First-principles data

Compound, Space group, Theory, Result
C15 HfZn2, Fd-3m, r2SCAN, reflectance (450 nm) 43 %; reflectance (550 nm) 55 %; reflectance (633 nm) 59 %; reflectance (650 nm) 59 %
orthorhombic Zr3Co2Sn3, Cmcm, r2SCAN, nearest neighbours (Co–Sn) 2.50 Å; nearest neighbours (Zr–Co) 2.74 Å
CaMo2O4, Pmmn, r²SCAN+U, hole mass (along a) 2.2 m_e; hole mass (along c) 9.0 m_e; hole mass (along b) 16 m_e
hexagonal Ti4GaAsN2, P-6m2, r2SCAN, bulk modulus 173 GPa
tetragonal LaSn2Ge, P4/mmm, r2SCAN, absorption of a small sphere in water (400 to 700 nm) 13 μm²/μm³; absorption of a small sphere in water (700 to 1350 nm) 3.0 μm²/μm³
monoclinic Mg2Ag7Sn2, C2/m, r2SCAN, mean Bader charge (Mg) 1.56 e; mean Bader charge (Ag) -0.44 e; mean Bader charge (Sn) -0.01 e
orthorhombic Gd2TeO6, P212121, r2SCAN, elastic constant (C44) 56.6 GPa; elastic constant (C55) 62.4 GPa; elastic constant (C66) 71.8 GPa
cubic Y4InGa12, Im-3m, r2SCAN, unscreened plasma energy of free electrons 4.53 eV; lowest plasmon 13.85 eV; plasmonic quality −ε1/ε2 at 633 nm 0.42; sunlight absorbed by an opaque piece 29 %; daylight through a 10 nm film 14 %; mean interband ε2 from 800 to 2500 nm 59